Simulation summary

transition-state theory on HSE06-D3(BJ)//r2SCAN+rVV10 predicts that the reaction [C4H10O2Si]H* + Hf(NMe2)4 → [C4H10O2Si]Hf(NMe2)3* + HNMe2 (Hf(NMe2)4 = tetrakis(dimethylamido)hafnium) at a full inhibitor layer of butyltrihydroxysilane (bound by Si(nBu)(OH)3 + H* → SiC4H11O2* + H2O; 2.8 per nm²), less one molecule per cell, on amorphous SiO2 with 4.1 OH per nm² (1.45 nm² cell, gas at 10 Pa) (remark: not checked against measurements; from a constrained structure, not a true saddle; one patch of a glass that a learned potential made; the slab has a lower form; with estimated vibrations) has a log10 of the rate constant of the reaction from the adsorbed state in s⁻¹ (250 °C) of 12.9.
rev-vdW-DF2 on r2SCAN+rVV10 geometries gives one N2 molecule in Al2O3 glass (diffusion bottleneck in a single cell, its center 1.42 Å from the closest atom of the guest-free glass, closest contact d(N–Al) = 1.99 Å) (remark: not checked against measurements; a learned potential made the glass; bonds of the glass change; for the intact gas, which may also react with the glass; one of the path's saddles is unconfirmed, so the barrier may be too low; a lower path may be missing) a barrier to permeation (highest point of the easiest path through the glass, relative to the free gas) of 4.50 eV and a barrier to diffusion (highest point of the easiest path through the glass, relative to the lowest site) of 3.08 eV.
B2GP-PLYP-D3(BJ)//ωB97X-D3(BJ) gives the gas-phase dissociation CCl3I → CCl3 + I (remark: not checked against measurements) a bond dissociation energy at 0 K of 1.61 eV.
DD-r2SCAN gives germanium on the nitrogen site in Ga1 N1 (lowest-energy configuration for each charge state) (remark: not checked against measurements) a relaxation volume (charge 0) of 18.0 Å³, a slope of the formation energy with tensile biaxial strain in the (001) plane (charge 0) of -300 meV/%, a slope of the formation energy with tensile strain under uniaxial stress along [100] (charge 0, minimum over orientations) of -146 meV/% and a slope of the formation energy with tensile strain under uniaxial stress along [100] (charge 0, maximum over orientations) of -78 meV/%.
r2SCAN+rVV10 predicts that TiBr4 over a complete fcc-hollow H adlayer on Ru(0001) (molecularly adsorbed at 0.99 per nm²) has a net Bader charge on the adsorbate of -0.03 e and a work function change on adsorption of -0.01 eV.
r2SCAN-D4/SMD//B3LYP-D4 predicts that Ga-P bond breaking by H2O, with assistance from NH3, in the water-solvated Ga(OH)2(H2O)-PH2 cluster model of GaP (extra explicit H2O: 3, etchant: 1 mol/L, reaction type: hydrolysis) (remark: this method missed its lab check; in ωB97M-V/SMD it lies below a neighboring minimum, so is no barrier from that side; includes the metal's uptake of water; the metal may hold too few waters) has a Gibbs energy of the second transition state relative to the separated reactants (Ga-P breaks and H transfer, 25 °C) of -4.5 kJ/mol.
transition-state theory on r2SCAN+rVV10 gives Pd/Si(100)-p(2×2) (single adatom, clean surface with buckled dimers) (remark: this method missed its lab check on barriers) a rate per path of hopping in the easiest direction (25 °C) of 4300 s⁻¹, a rate per path of hopping in the easiest direction (100 °C) of 230000 s⁻¹, a rate per path of hopping in the easiest direction (250 °C) of 2.2e+07 s⁻¹ and a rate per path of hopping in the easiest direction (400 °C) of 2.7e+08 s⁻¹.
ωB97M-V//ωB97X-D3(BJ) gives gaseous Sb(OEt)2 (name: diethoxoantimony) a Sb 5p share of the orbital emptied by vertical ionization of 82 %, a O 2p share of the orbital emptied by vertical ionization of 13 % and a root-mean-square radius of the orbital emptied by vertical ionization of 1.8 Å.
HSE06 on r2SCAN+rVV10 geometries predicts that Lu- and Nb-codoped o-HfO2 (Pca2₁), Lu at 3.12% and Nb at 3.12% of the cation sublattice (zero pressure, single Hf30LuNbO64 SQS realization, uniform (no nucleation or domain walls) switching via Pbcm with through-plane O displacement past the cations) has a calculated band gap (at the transition state) of 4.80 eV.
DFT (LDA) predicts that polar o-ZrO2 with 3.12% of the cations replaced by Pb and 1.56% of the O sites left vacant as compensation (unstressed, disorder represented by a single Zr31PbO63 quasirandom cell) (remark: not checked against measurements) has a lattice constant a of 5.228 Å, a lattice constant b of 5.012 Å and a lattice constant c of 5.048 Å.
PBEsol on HSE06 geometries predicts that an oxygen divacancy in m-HfO2 (-1 charge state, spin-1/2, at O sites with 4 and 4 Hf neighbors at average distances of 2.20 and 2.20 Å respectively, near-C_i symmetry) has a net spin on all the Hf atoms of 0.73 electrons and a net spin on all the O atoms of 0.27 electrons.
LAK on r2SCAN+rVV10 geometries gives 2H-MoSe2 (P63/mmc) with As on 1.56% of the Se sites (5.0×10²⁰ cm⁻³) (bulk layered crystal, periodic array of neutral dopants, at the undoped r2SCAN+rVV10 lattice, no spin-orbit coupling) (remark: not checked against measurements; the sampled k-points may miss some valleys) a Fermi level below the valence band edge (undoped host with as many holes in jellium) of 0.243 eV.
scalar-relativistic Hartree-Fock predicts that an isolated pair of neutral Cu and Br atoms (lowest electronic state found, head-on collision, by centre-of-mass energy) (remark: not checked against measurements) has a distance of closest approach (at 1 eV) of 1.746 Å, a distance of closest approach (at 3 eV) of 1.654 Å, a distance of closest approach (at 10 eV) of 1.476 Å, a distance of closest approach (at 30 eV) of 1.258 Å, a distance of closest approach (at 100 eV) of 1.004 Å and a distance of closest approach (at 300 eV) of 0.798 Å.
DD-PBE0 + transition-state theory with r2SCAN prefactors gives V_O in a-InGaZnO4 (structure 2, 168 atoms per cell) (remark: a learned potential made the glass; not checked against measurements) an activation energy of the defect's diffusivity (charge +2, 100 to 400 °C) of 1.16 eV and a log10 of the diffusivity's Arrhenius prefactor in cm²/s (charge +2, 100 to 400 °C) of -2.0.
DD-RSH-CAM predicts that interstitial Mg in C [Fd-3m] has a distance from the Mg atom to its nearest neighbour, C (charge +2) of 1.72 Å, a distance from the Mg atom to its nearest neighbour, C (charge +1) of 1.71 Å and a distance from the Mg atom to its nearest neighbour, C (charge 0) of 1.71 Å.
scalar-relativistic r2SCAN gives the isolated neutral Na–Rb diatomic system (lowest-lying state found, rV(r)/(Z_1Z_2) in atomic units) (remark: not checked against measurements) a screening function (3 Å apart) of -0.000104.